α-Al2O3 in R-3c, Cl on O's site next to a vacancy of Al, charge +1, spin 1/2, about C1 symmetry, nucleus: Al with 5 O at 1.77 to 2.05 Å and 1 Cl at 2.57 Å, 4.8 Å from the atom with the most spin / DD-PBE0 on HSE06 geometries (remark: the ground state is unsure; the isotropic part lacks core polarization) / isotropic hyperfine parameter a for ²⁷Al -4.74 MHz / axial part b of the aluminum-27 hyperfine interaction (A∥ = A_iso + 2b) 0.73 MHz